Formula, Symmetry, Case, Theory, Remark, Result
MgCr2O4, Cmcm, "neutral O vacancy (next to 3 Cr and 2 Mg), 42-atom cell, from the pure elements", MS-B86bl, not the ground state; doubtful: it includes the strain energy of another functional's geometry, defect formation enthalpy ΔHf 4.90 eV
Sc2Ag3Ga2, Cmmm, -, MACE-MPA-0 (machine-learned potential), -, enthalpy of formation -0.33 eV atom⁻¹
LaPdZnGa2 (100) surface, #119, slab thickness = 6.5 Å, HSE06, -, DOS within ~0.2 eV of EF 0.519 states/eV per atom
Ni3AlZn2Ga, #12, -, r2SCAN, -, enthalpy of formation -0.33 eV atom⁻¹
NaBa3TaO6, #167, "substitutional Hf on the Ta site, sublattice concentration 1/4", HSE06, -, energy of substitution 2.37 eV
NaSi5Ge, #36, -, MACE-MPA-0 (machine-learned potential), doubtful: it relaxed to a cell whose proportions differ from the given one's by over 8%, Hill-averaged shear modulus GH 31.97 GPa; Young's modulus (Voigt–Reuss–Hill average) 81.81 GPa; highest Gamma-point phonon wavenumber of the calculated cell 349.4 cm-1; mixing enthalpy with respect to Cmcm NaSi6 and Cmcm NaGe6 1.991 meV per atom; isotropic Poisson ratio (VRH) 0.279; longitudinal sound speed in the polycrystalline material 6.077 km/s
AgPb2ClBr4, #12, "substitutional In on the Pb site, sublattice concentration 1/6", vdW-DF-cx, doubtful: it includes the strain energy of another functional's geometry, energy of substitution 1.24 eV
MgHg3SeTe3, #160, "substitutional S on the Te site (next to 1 Hg and 3 Mg), sublattice concentration 1/12", HSE06, -, calculated occupied-unoccupied gap 0.143 eV
Ag3Cu4, I4/mmm, -, HSEsol, -, DOS within ~0.4 eV of EF 0.228 states/eV per atom
Au2Ga5 (001) surface, #15, slab thickness = 9.8 Å, r2SCAN, -, DOS within ~0.2 eV of EF 0.299 states/eV per atom
Au3SnBiSb, #63, -, PBEsol, -, "speed of sound (shear waves, polycrystal) 1.231 km/s; Debye temperature from elastic wave velocities 145.0 K"
Ti2CGe, #166, "neutral interstitial C, 28 atoms per supercell, pure elements as reference", MS2, doubtful: it includes the strain energy of another functional's geometry, defect formation enthalpy ΔHf 1.64 eV
Y2N (11-20) surface, #166, slab thickness = 8.7 Å, MS0, -, DOS within ~0.2 eV of EF 0.897 states/eV per atom
Y2Pd2In (100) surface, #127, slab thickness = 15.3 Å, optB86b-vdW, doubtful: it includes the strain energy of another functional's geometry, E_surf 1.53 J/m2
ZrSn3S5Te3, #156, "substitutional As on the S site (site 1 of 5), sublattice concentration 1/15", r2SCAN+D3(BJ), -, DOS within ~0.4 eV of EF 0.236 states/eV per atom
Co3Pd, Pm-3m, "(111) surface, 8.3 Å film", v2-sregTM, -, net spin moment 1.47 μB/atom
SrIrGe3, #107, -, r2SCAN, -, volume per atom 20.2 Å3/atom
V3Rh5, #38, "neutral vanadium monovacancy (site 1 of 3), 32-atom supercell", PBEsol, -, DOS within ~0.4 eV of EF 1.031 states/eV per atom; degree of spin polarisation around EF 0.06 %; total spin moment per cell 1.045 Bohr magnetons; largest on-site spin moment 0.283 Bohr magnetons
SrCuP, #187, -, PBEsol, -, bulk elastic modulus 75 GPa
Zn2In4Se7S, Pm, -, rev-vdW-DF2, -, enthalpy of formation -0.52 eV atom⁻¹
TiAlV2C4, P-1, "neutral C vacancy (next to 2 Al, 1 Ti and 3 V), 32-atom cell, from the pure elements", r2SCAN+rVV10, -, defect formation enthalpy ΔHf -0.23 eV
RuFeAl2, #225, "substitutional Pb on the Al site, sublattice concentration 1/16", PBEsol, doubtful: two programs disagree under PBEsol, energy of substitution 2.96 eV
Sc5RhPd4 (110) surface, #123, slab thickness = 9.2 Å, r2SCAN, -, work function Φ 3.69 eV
MgYRh (10-10) surface, #189, slab thickness = 12.5 Å, r2SCAN+SOC, -, DOS within ~0.2 eV of EF 0.424 states/eV per atom